Crystal, Symmetry, Method, Result
In4Ti5Zn, "P4/mmm, #123", r2SCAN meta-GGA, interband contribution to ε2 at 0.5 eV 42; interband contribution to ε2 at 0.75 eV 31; interband contribution to ε2 at 1 eV 29; interband contribution to ε2 at 1.25 eV 25; interband contribution to ε2 at 1.5 eV 21; interband contribution to ε2 at 2 eV 18
BNi5Sn, "P4/mmm, #123", r2SCAN meta-GGA, interband contribution to ε2 at 3 eV 9.7; interband contribution to ε2 at 5 eV 7.1
IrRh, "R-3m, #166", r2SCAN meta-GGA, interband contribution to ε2 at 3 eV 16; interband contribution to ε2 at 5 eV 4.2
GaP4Sr4, "P42/nmc, #137", r2SCAN+rVV10, interband contribution to ε2 at 3 eV 5.5; interband contribution to ε2 at 5 eV 8.4
BaIn2Li2Sn2, "R-3m, #166", r2SCAN meta-GGA, interband contribution to ε2 at 0.5 eV 6.9; interband contribution to ε2 at 0.75 eV 13; interband contribution to ε2 at 1 eV 17; interband contribution to ε2 at 1.25 eV 21; interband contribution to ε2 at 1.5 eV 24; interband contribution to ε2 at 2 eV 26
Cu2InTe3, Imm2, r2SCAN+rVV10, interband contribution to ε2 at 3 eV 5.5; interband contribution to ε2 at 5 eV 10
CuInPdRh, "F-43m, #216", r2SCAN meta-GGA, interband contribution to ε2 at 3 eV 10; interband contribution to ε2 at 5 eV 6.9
GeLa6Zn23, "Fm-3m, #225", r2SCAN meta-GGA, interband contribution to ε2 at 3 eV 12; interband contribution to ε2 at 5 eV 6.6
Al4Au4Ba, "P42/nmc, #137", r2SCAN meta-GGA, interband contribution to ε2 at 3 eV 12; interband contribution to ε2 at 5 eV 4.2
Be2Ni3Si2, "R3m, #160", r2SCAN meta-GGA, interband contribution to ε2 at 3 eV 7.5; interband contribution to ε2 at 5 eV 13
AgCl3Cs, "I4/mmm, #139", r2SCAN+rVV10, interband contribution to ε2 at 0.5 eV 35; interband contribution to ε2 at 0.75 eV 16; interband contribution to ε2 at 1 eV 8.1; interband contribution to ε2 at 1.25 eV 3.3; interband contribution to ε2 at 1.5 eV 2.6; interband contribution to ε2 at 2 eV 1.3
Ta2Pd9Al, P4/mmm, r2SCAN meta-GGA, interband contribution to ε2 at 0.5 eV 23; interband contribution to ε2 at 0.75 eV 19; interband contribution to ε2 at 1 eV 25; interband contribution to ε2 at 1.25 eV 27; interband contribution to ε2 at 1.5 eV 33; interband contribution to ε2 at 2 eV 39
Ag6AuMg5, "Immm, #71", r2SCAN meta-GGA, interband contribution to ε2 at 0.5 eV 133; interband contribution to ε2 at 0.75 eV 32; interband contribution to ε2 at 1 eV 14; interband contribution to ε2 at 1.25 eV 6.9; interband contribution to ε2 at 1.5 eV 5.0; interband contribution to ε2 at 2 eV 7.5
ScZnIn2, Ama2, r2SCAN meta-GGA, interband contribution to ε2 at 0.5 eV 50; interband contribution to ε2 at 0.75 eV 43; interband contribution to ε2 at 1 eV 56; interband contribution to ε2 at 1.25 eV 50; interband contribution to ε2 at 1.5 eV 39; interband contribution to ε2 at 2 eV 29
Cl5La4Ru, "C2/m, #12", r2SCAN+rVV10, interband contribution to ε2 at 0.5 eV 3.1; interband contribution to ε2 at 0.75 eV 2.7; interband contribution to ε2 at 1 eV 7.4; interband contribution to ε2 at 1.25 eV 4.2; interband contribution to ε2 at 1.5 eV 3.5; interband contribution to ε2 at 2 eV 3.6
Ba2Sn7, R-3m, r2SCAN meta-GGA, interband contribution to ε2 at 0.5 eV 156; interband contribution to ε2 at 0.75 eV 91; interband contribution to ε2 at 1 eV 62; interband contribution to ε2 at 1.25 eV 39; interband contribution to ε2 at 1.5 eV 29; interband contribution to ε2 at 2 eV 18